DFT results

r2SCAN meta-GGA gives the orthorhombic ordered Cd0.5Zn0.5O(110) surface (Pna21) (outermost layer Cd, subsurface O, from the bulk band edges) an ionization potential of 5.8 eV.